Calculations on Fe2CoNi (Pmma) with optB88-vdW yield an average DOS within approximately ±0.4 eV of the Fermi level of 1.234 states/eV per atom, a DOS spin polarization near EF of -13.19 % and a largest on-site spin moment of 2.503 Bohr magnetons. Calculations on Ti3IrSi4 (Pm) with optB86b-vdW yield an average DOS within approximately ±0.4 eV of the Fermi level of 0.571 states/eV per atom. With PBEsol, we obtain for Pb substituting for Ga in GaBSb2 (P3m1) (11.1% Pb) an average DOS within approximately ±0.4 eV of the Fermi level of 0.202 states/eV per atom. Calculations on a neutral palladium vacancy defect (12-fold site) in Pd5CdAs (P4/mmm) (28-atom cell) with PBE yield an average DOS within approximately ±0.4 eV of the Fermi level of 0.380 states/eV per atom. With PBE+D3(BJ), we obtain for WNbS3Te (P3m1) (remark: doubtful) an average DOS within approximately ±0.4 eV of the Fermi level of 0.480 states/eV per atom. Calculations on a neutral Si vacancy (site 9 of 9) in GeSi9C2 (P1) (24-atom cell) with optB88-vdW yield an average DOS within approximately ±0.4 eV of the Fermi level of 0.216 states/eV per atom. Calculations on GeCSi6 (Cm) with revTPSS yield an average DOS within approximately ±0.4 eV of the Fermi level of 0.057 states/eV per atom. Calculations on a phosphorus-on-silicon substitution (site 2 of 3) in NbSi3C4 (P3m1) (1 in 12) with PBEsol (remark: doubtful: the average over energy may be far from the value at the Fermi level itself, and can even change the other way) yield an average DOS within approximately ±0.4 eV of the Fermi level of 0.284 states/eV per atom.